Calculated properties

Q: What does DFT (r2SCAN) give for MgZr6Bi2 (P-62m)?
A: The electron population outside the atomic regions per formula unit is 0.19.

Q: What does r2SCAN + SOC give for PbMnInBr5 (C2/c)?
A: The m_orb(Mn) for M ∥ [1 0 0.12] is 0.015 μ_B and the orbital magnetic moment of manganese with spins along the b axis is 0.014 μ_B.

Q: What does hybrid DFT (HSE06) give for Zn vacancy in Zn2GeSiN4 (P21) (site 2a at 0.08 0 0.37) (remark: further charges may be stable)?
A: The E(+2/+4) - E_VBM is 0.18 eV, the E_CBM - E(+2/+4) is 3.98 eV, the E(+1/+2) - E_VBM is 0.21 eV and the E_CBM - E(+1/+2) is 3.94 eV.

Q: What does r2SCAN+rVV10 give for the Pna21 ZnGeN2(100)/6H SiC(0001)B interface?
A: The W_sep is 2.77 J m-2, the d_min (film–substrate) is 1.64 angstrom and the interface dipole is 1.02 eV.

Task: estimate the DFT (r2SCAN) result for ordered Ba1.5Sr0.5Ga (Pmc21).
Answer: strontium electric field gradient (Vzz) 0.99 ×10²¹ V/m², EFG asymmetry parameter η at the Sr site 0.50, Sr quadrupolar coupling magnitude 7.30 MHz and highest NQR transition frequency for Sr 1.19 MHz

Q: What does r2SCAN + SOC give for MnH2Cl4 (C2/m)?
A: The magnetic anisotropy energy density is 0.044 MJ/m³ and the magnetic anisotropy energy (MAE) is 0.038 meV per magnetic atom.

Q: What does r2SCAN + SOC give for holes in CaGa2As2 (R-3m) (remark: The undoped crystal's own electrons and holes change the coefficient by 10 μV/K or more up to 10¹⁹ per cm³ at 600 K and up to 10¹⁹ at 900 K, and the second set's often at heavier doping and lower temperature too. Those values hang on the gap, and on giving electrons and holes the same relaxation time. r2SCAN usually makes a gap too narrow. HSE06 gives these bands a gap of 0.38 eV)?
A: The thermoelectric power (TEP) at 900 K with doping of 1e+18 per cubic centimetre is 9 μV/K.

Q: What does r2SCAN + SOC give for MgV2Ir3 (P4/mmm)?
A: The magnetic anisotropy energy density is 1.55 MJ/m³ and the magnetic anisotropy energy (MAE) is 0.41 meV per magnetic atom.

Task: estimate the r2SCAN+rVV10 result for SrCuBiAs (P4/nmm).
Answer: visible transmittance T_vis at a film thickness of 10 nm 58 %

Q: What does DFT (r2SCAN) give for 197Au Mössbauer spectroscopy of Hf4NiAuP2 (Pm)?
A: The quadrupole splitting ΔEQ of Au is 3.41 mm/s, the gold electric field gradient (Vzz) is 28.1 ×10²¹ V/m² and the EFG asymmetry parameter η at the Au site is 0.96.

Q: What does DFT (r2SCAN) give for Sc3Mg3Pt2Au (P-62m)?
A: The platinum electric field gradient (Vzz) is 9.60 ×10²¹ V/m², the EFG asymmetry parameter η at the Pt site is 0.00, the gold electric field gradient (Vzz) is 13.7 ×10²¹ V/m² and the EFG asymmetry parameter η at the Au site is 0.00.

Task: estimate the DFT (r2SCAN) result for Cs2MnSe2 (Ibam).
Answer: mean-field critical temperature 490 K

Task: estimate the r2SCAN with HSE06 band edges result for interstitial Ti in brookite TiO2 (Pbca) (remark: further charges may be stable).
Answer: E_CBM - E(+3/+4) 0.59 eV and E_CBM - E(+2/+3) 0.51 eV

Q: What does DFT (r2SCAN) give for Sr3CaMn2Ti2O12 (Cmm2)?
A: The ΘCW is -236 K.

Task: estimate the r2SCAN + SOC result for LaCo2GaN (Cmcm).
Answer: magnetic anisotropy energy density 0.55 MJ/m³ and magnetic anisotropy energy (MAE) 0.13 meV per magnetic atom

Task: estimate the r2SCAN with HSE06 band edges result for iron at the germanium position in barium tetragermanate (P321) (site 1a at 0 0 0, in the growth that favours it most) (remark: further charges may be stable).
Answer: formation energy at the VBM for charge state +1 -0.98 eV and formation energy at the VBM for charge state 0 0.98 eV

Task: estimate the DFT (r2SCAN) result for MgIn6Ga8 (R-3).
Answer: hull distance 76 meV per atom

Q: What does r2SCAN with HSE06 band edges give for fluorine at the oxygen position in stibiocolumbite (NbSbO4) (site 4a at 0.08 0.7 0.44, in the growth that favours it most) (remark: further charges may be stable)?
A: The formation energy (EF = Eg/2) is -0.54 eV.

Q: What does r2SCAN + SOC give for Ni4Rh3Ir2 (C2/m)?
A: The anisotropy field is 17 T.

Task: estimate the r2SCAN + SOC result for WCrP2 (Imm2).
Answer: magnetic anisotropy energy density 1.40 MJ/m³ and magnetic anisotropy energy (MAE) 0.48 meV per magnetic atom

Task: estimate the DFT (r2SCAN) result for SrF3 (Cmcm).
Answer: net magnetization 0.2 μB/atom

Q: What does DFT (r2SCAN) give for 193Ir Mössbauer spectroscopy of Remeika phase Nd3Ir4Sn13 (Pm-3n)?
A: The quadrupole splitting ΔEQ of Ir is 0.68 mm/s, the iridium electric field gradient (Vzz) is 4.43 ×10²¹ V/m² and the EFG asymmetry parameter η at the Ir site is 0.00.

Task: estimate the r2SCAN+rVV10 shifted to the HSE06 gap result for C5H3N2S2 (P21).
Answer: n(589 nm) 1.86 and direct optical absorption coefficient α at λ = 589 nm 17 per μm

Task: estimate the DFT (r2SCAN) result for TaRu2Pt (P4/mmm).
Answer: tantalum electric field gradient (Vzz) -0.38 ×10²¹ V/m², Ta quadrupolar coupling magnitude 29.1 MHz, highest NQR transition frequency for Ta 6.23 MHz, ruthenium electric field gradient (Vzz) -0.91 ×10²¹ V/m² and EFG asymmetry parameter η at the Ru site 0.79